Simulation summary

When the (001) surface plane of orthorhombic Pt4Ti (Imma, #74) (14.0 Å film) is calculated with PET-OMat-S (machine-learned potential), the surface formation energy is 1.7 J/m2.
When the (100) surface of Ag2Al (P4/nmm) (10.0 Å film) is calculated with AM05 (remark: doubtful: it includes the strain energy of another functional's geometry), the surface formation energy is 1.2 J/m2.
When the (010) surface of SrPd2Al (Pmmn) (3.4 Å film) is calculated with r²SCAN, the surface formation energy is 1.3 J/m2.
We ran HSE06 on the (001) surface of orthorhombic LaYO3 (Pnma) (5.8 Å film) and found that its surface formation energy is 1.2 J/m2.
When the (10-10) surface plane of hexagonal CuHfZn (P-62m, #189) (5.8 Å film) is calculated with PBEsol, the surface formation energy is 2.4 J/m2.
When the (11-20) surface plane of trigonal RbSb2TlZn2 (P-3m1, #164) (4.5 Å film) is calculated with r²SCAN, the surface formation energy is 0.4 J/m2.
When the (110) surface plane of tetragonal AuPd4Zn5 (P4/mmm, #123) (6.1 Å film) is calculated with r²SCAN, the surface formation energy is 1.3 J/m2.
We ran WC on the (11-20) surface plane of hexagonal CuGeTi (P6_3mc, #186) (4.1 Å film) (remark: doubtful: it includes the strain energy of another functional's geometry) and found that its surface formation energy is 1.7 J/m2.
When the (311) surface plane of fluorite calcium fluoride (11.4 Å film) is calculated with r²SCAN, the surface formation energy is 1.1 J/m2. Measurements on CaF2 (Fm-3m) find a surface energy of 0.45 J/m² (298 K).
We ran r2SCAN+rVV10 on the (10-10) surface plane of hexagonal Co5Ni (P-62m, #189) (14.8 Å film) and found that its surface formation energy is 2.9 J/m2.
We ran PBEsol on the (101) surface of Zr2N2O (I4/mmm) (11.3 Å film) and found that its surface formation energy is 1.0 J/m2.
When the (110) surface of Pt4AuCu (P4/mmm) (7.8 Å film) is calculated with HSE06 (remark: doubtful: it includes the strain energy of another functional's geometry), the surface formation energy is 1.8 J/m2.